optB88-vdW run on CdI2-type zirconium(IV) selenide, pressure: 0.5 GPa finished: elastic constant C33 = 47.27 GPa, elastic constant C44 = 12.25 GPa, Poisson's ratio (Hill average) = 0.239
r2SCAN meta-GGA run on Cd2Zn2Se3Te [P3m1] finished: elastic constant C33 = 103.4 GPa, elastic constant C44 = 15.86 GPa, Poisson's ratio (Hill average) = 0.337, longitudinal speed of sound in a polycrystal = 3.748 km/s, transverse speed of sound in a polycrystal = 1.857 km/s, elastic Debye temperature = 206.7 K
DFT (PBEsol) run on Li4BaGeSi2 [P4/mmm, no. 123] finished: elastic constant C33 = 42.37 GPa, elastic constant C44 = 12.60 GPa, Poisson's ratio (Hill average) = 0.278, longitudinal speed of sound in a polycrystal = 4.254 km/s, transverse speed of sound in a polycrystal = 2.361 km/s, elastic Debye temperature = 282.8 K
r2SCAN meta-GGA run on GaAl4N5 [I-4m2, no. 119] finished: elastic constant C33 = 302.8 GPa, elastic constant C44 = 190.5 GPa, Poisson's ratio (Hill average) = 0.244, Vickers hardness (empirical estimate) = 19.55 GPa, longitudinal speed of sound in a polycrystal = 9.927 km/s, transverse speed of sound in a polycrystal = 5.780 km/s